First-principles data

Calculations on AgHfGe2O7 in C2 with r2SCAN (remark: has imaginary modes) yield a lowest phonon frequency ω_min (imaginary shown as negative) of -29 cm-1, an ω_max of 934 cm-1 and an ω_LO,max at Γ of 930 cm-1.
Calculations on Mg2SeS in R-3m, #166 (T = 300 K) with r2SCAN yield a κ_lat of 5.5 W/(m K), an isotopically pure κ_ph of 5.7 W/(m K), a lattice thermal conductivity including grain-boundary scattering (100 nm grains) of 4.1 W/(m K), a lattice thermal diffusivity (D_lat) of 2.8 mm²/s, a constant-volume heat capacity of 2.01 MJ/(m³ K) and a heat-capacity-weighted phonon–phonon linewidth in per cent of frequency of 2.2.
Calculations on MnGa2TeO8 in Cmmm, #65 with HSE06 yield an optical dielectric constant of 4.82, an index of refraction of 2.20, an optical birefringence of 0.334, a sub-gap reflectivity R of 0.140 and an electronic dipole polarizability of 16.4 Å³ per formula unit.
Calculations on BiTeCl in P6_3mc, #186 with r2SCAN+rVV10 yield a Bi–Cl nearest-neighbor distance of 2.97 Å and a Bi–Te nearest-neighbor distance of 3.01 Å.
Calculations on rhombohedral DyOF with HSE06 yield an optical dielectric constant of 3.13, an index of refraction of 1.77, an optical birefringence of 0.055, a sub-gap reflectivity R of 0.077 and an electronic dipole polarizability of 3.87 Å³ per formula unit.
With r2SCAN+rVV10, we obtain for C4H14Al2N2O10P2 in P21/c a mean on-site interatomic force constant (IFC) for N of 875 N/m, a mean on-site interatomic force constant (IFC) for H of 238 N/m, a mean on-site interatomic force constant (IFC) for Al of 387 N/m, a mean on-site interatomic force constant (IFC) for C of 846 N/m, a mean on-site interatomic force constant (IFC) for P of 1045 N/m and a mean on-site interatomic force constant (IFC) for O of 388 N/m.
Calculations on SrHg2Sn2 in C2/m, #12 with r2SCAN + SOC (remark: The undoped crystal's own electrons and holes change the coefficient by 10 μV/K or more up to 10²¹ per cm³ at 300 K, up to 10²¹ at 600 K and up to 10²¹ at 900 K, and the second set's often at heavier doping and lower temperature too. Those values, of which some even have their sign reversed, hang on the overlap, and on giving electrons and holes the same relaxation time. r2SCAN can close a real gap) yield an undoped electrical conductivity over relaxation time along the third principal axis at 300 K of 100 ×10¹⁸ per Ω m s, an undoped electrical conductivity over relaxation time along the third principal axis at 600 K of 100 ×10¹⁸ per Ω m s and an undoped electrical conductivity over relaxation time along the third principal axis at 900 K of 100 ×10¹⁸ per Ω m s.
With r2SCAN, we obtain for Ti2S in Pnnm, #58 (remark: without LO-TO splitting) a highest phonon wavenumber at q = 0 (without LO–TO splitting) of 405 cm-1.
Calculations on SrMg2V2O8 in I41cd with r2SCAN (remark: signs depend on the cell's orientation) yield a SHG tensor component d33 of -0.46 pm/V and a SHG tensor component d31 of -0.17 pm/V.
Calculations on p-type carriers in Hf3N4 in C2/m, #12 with HSE06 + SOC yield a 600 K Seebeck coefficient when doped to 1e+18 carriers per cubic centimeter of 678 μV K⁻¹, a 600 K Seebeck coefficient when doped to 1e+19 carriers per cubic centimeter of 480 μV K⁻¹, a 600 K Seebeck coefficient when doped to 1e+20 carriers per cubic centimeter of 284 μV K⁻¹ and a 600 K Seebeck coefficient when doped to 1e+21 carriers per cubic centimeter of 117 μV K⁻¹.
Calculations on NaLi2PO4 in Pnma with r2SCAN yield an ω_max of 1135 cm-1, an ω_LO,max at Γ of 1135 cm-1, a mean phonon frequency of 462 cm-1, a T_D derived from the average phonon frequency of 886 K, a largest gap in the vibrational density of states (VDOS) of 294 cm-1 and a zero-point vibrational energy of 85.9 meV/atom.
Calculations on delafossite AgRhO2 in R-3m (at 300 K) with r2SCAN yield a κ_lat of 61 W/(m K), an isotopically pure κ_ph of 62 W/(m K), a lattice thermal conductivity including grain-boundary scattering (100 nm grains) of 31 W/(m K), a lattice thermal diffusivity (D_lat) of 24 mm²/s, a constant-volume heat capacity of 2.51 MJ/(m³ K) and a heat-capacity-weighted phonon–phonon linewidth in per cent of frequency of 0.71.
Calculations on K2Mn3V2O8(CO3) in P6_3/m, #176 (T = 300 K) with r2SCAN+U yield a 3rd-order/2nd-order force ratio in percent for thermal displacements with classical statistics of 16, a percent of heat-carrying phonon scattering due to four-phonon processes of 13 and a percentage of lattice thermal conductivity from wave-like tunnelling of 21.
With r2SCAN+rVV10, we obtain for CrMo2Se4S2 in Pc (at 600 K) (remark: metallic, and in good metals electrons carry most of the heat; the lattice part leaves out scattering by electrons, so may be too high) an a-axis lattice thermal conductivity of a single 100 nm grain of 0.42 W/(m K), an intragrain lattice thermal conductivity along b for a grain size of 100 nm of 14 W/(m K) and a κ_L along c in a single 100 nm grain of 13 W/(m K).
Calculations on CsAg3Se2 in C2/m with HSE06 + SOC yield an intrinsic conductivity normalised by the relaxation time τ at 600 K of 0.00055 ×10¹⁸ per Ω m s and an intrinsic conductivity normalised by the relaxation time τ at 900 K of 0.020 ×10¹⁸ per Ω m s.
With r2SCAN + SOC, we obtain for p-type carriers in Rb2Se3 in Cmc2_1, #36 (remark: The undoped crystal's own electrons and holes change the coefficient by 10 μV/K or more up to 10¹⁹ per cm³ at 900 K, and the second set's often at heavier doping and lower temperature too. Those values, of which some even have their sign reversed, hang on the gap, and on giving electrons and holes the same relaxation time. r2SCAN usually makes a gap too narrow. HSE06 gives these bands a gap of 1.55 eV) a 900 K Seebeck coefficient when doped to 1e+18 carriers per cubic centimeter of -338 μV K⁻¹, a 900 K Seebeck coefficient when doped to 1e+19 carriers per cubic centimeter of 482 μV K⁻¹, a 900 K Seebeck coefficient when doped to 1e+20 carriers per cubic centimeter of 365 μV K⁻¹ and a 900 K Seebeck coefficient when doped to 1e+21 carriers per cubic centimeter of 170 μV K⁻¹.
With r2SCAN+rVV10, we obtain for Ca4BiSbO in I4mm an ω_max of 419 cm-1, an ω_LO,max at Γ of 385 cm-1, a mean phonon frequency of 170 cm-1, a T_D derived from the average phonon frequency of 325 K, a largest gap in the vibrational density of states (VDOS) of 0 cm-1 and a zero-point vibrational energy of 31.5 meV/atom.
Calculations on PbSb2O6-type SrSb2O6 with r2SCAN yield an ω_max of 693 cm-1, an ω_LO,max at Γ of 693 cm-1, a mean phonon frequency of 377 cm-1, a T_D derived from the average phonon frequency of 724 K, a largest gap in the vibrational density of states (VDOS) of 97 cm-1 and a zero-point vibrational energy of 70.2 meV/atom.
Calculations on LaRhTeO6 in P-31c with r2SCAN yield a mean atomic volume of 13.7 Å³/atom.
Calculations on CrTeS in P3m1, #156 (T = 300 K) with r2SCAN+rVV10 yield a median free path ℓ of the phonons that carry heat of 33 nm, a median group velocity of heat-carrying phonons of 1.9 km s⁻¹ and a median heat-carrier lifetime of 13 ps.
Calculations on Sn3F8 in P21/c with r2SCAN+rVV10 and r2SCAN yield a frequency of the strongest IR mode of 360 cm-1, an infrared intensity I_IR of the strongest IR-active phonon of 421 km/mol, an IR intensity summed over all modes of 3673 km/mol and an ω_LO,max of 605 cm-1.
Calculations on LaMg2H7 in P41212 (at 300 K) with r2SCAN yield a frequency at which the normalised accumulated lattice thermal conductivity reaches 50% of 62 cm-1 and a frequency at which the normalised accumulated lattice thermal conductivity reaches 90% of 173 cm-1.
Calculations on Mg3Ga2Se6 in R3, #146 with r2SCAN+rVV10 yield a phonon free energy F_ph(50 K) of 32 meV/atom, a phonon free energy F_ph(100 K) of 28 meV/atom, a phonon free energy F_ph(200 K) of 8 meV/atom, a phonon free energy F_ph(298 K) of -23 meV/atom, a phonon free energy F_ph(600 K) of -160 meV/atom and a phonon free energy F_ph(1000 K) of -400 meV/atom.
With r2SCAN+rVV10, we obtain for Ba2CaIn2P4 in C2/m a mean on-site interatomic force constant (IFC) for Ba of 56 N/m, a mean on-site interatomic force constant (IFC) for Ca of 77 N/m, a mean on-site interatomic force constant (IFC) for In of 130 N/m and a mean on-site interatomic force constant (IFC) for P of 102 N/m.
Calculations on LaMoO4Br in Pc, #7 with r2SCAN yield an ω_LO,max of 988 cm-1.
Calculations on LaYO2 in R-3m, #166 with r2SCAN + SOC (remark: The undoped crystal's own electrons and holes change the coefficient by 10 μV/K or more up to 10²⁰ per cm³ at 300 K, up to 10²¹ at 600 K and up to 10²¹ at 900 K, and the second set's often at heavier doping and lower temperature too. Those values, of which some even have their sign reversed, hang on the overlap, and on giving electrons and holes the same relaxation time. r2SCAN can close a real gap. HSE06 gives these bands no gap) yield an intrinsic conductivity normalised by the relaxation time τ at 300 K of 35 ×10¹⁸ per Ω m s, an intrinsic conductivity normalised by the relaxation time τ at 600 K of 45 ×10¹⁸ per Ω m s and an intrinsic conductivity normalised by the relaxation time τ at 900 K of 56 ×10¹⁸ per Ω m s.
With r2SCAN+U, we obtain for LiCeO2 in P21/c (at 300 K) a κ_lat (a axis) of 3.2 W/(m K), a κ_L,b of 2.3 W/(m K) and a phonon thermal conductivity parallel to c of 2.6 W/(m K).
With r2SCAN + SOC, we obtain for RuBi4I2 in I4/m, #87 (remark: The undoped crystal's own electrons and holes change the coefficient by 10 μV/K or more up to 10¹⁹ per cm³ at 600 K and up to 10²⁰ at 900 K, and the second set's often at heavier doping and lower temperature too. Those values, of which some even have their sign reversed, hang on the gap, and on giving electrons and holes the same relaxation time. r2SCAN usually makes a gap too narrow. HSE06 gives these bands a gap of 0.83 eV) a Seebeck coefficient S (undoped, DOS scattering, 600 K) of -513 μV K⁻¹ and a Seebeck coefficient S (undoped, DOS scattering, 900 K) of -365 μV K⁻¹.
Calculations on MgHg3S4 in P-43m, #215 with r2SCAN+rVV10 yield a Mg-projected mean phonon frequency of 255 cm-1, a Hg-projected mean phonon frequency of 55 cm-1 and a S-projected mean phonon frequency of 241 cm-1.
Calculations on IrPS in P213 with r2SCAN (remark: signs depend on the cell's orientation) yield a piezoelectric tensor component e14 of 0.09 C/m².
Calculations on Bi2SeS2 in R-3m with r2SCAN + SOC (remark: The undoped crystal's own electrons and holes change the coefficient by 10 μV/K or more up to 10¹⁹ per cm³ at 600 K and up to 10²⁰ at 900 K, and the second set's often at heavier doping and lower temperature too. Those values, of which some even have their sign reversed, hang on the gap, and on giving electrons and holes the same relaxation time. r2SCAN usually makes a gap too narrow. HSE06 gives these bands a gap of 0.62 eV) yield a Seebeck coefficient S (undoped, DOS scattering, 300 K) of -667 μV K⁻¹, a Seebeck coefficient S (undoped, DOS scattering, 600 K) of -346 μV K⁻¹ and a Seebeck coefficient S (undoped, DOS scattering, 900 K) of -232 μV K⁻¹.
With r2SCAN, we obtain for rock-salt MgO a hole polaron binding energy (Fröhlich model) of 352 meV and a large-polaron binding energy for electrons of 155 meV.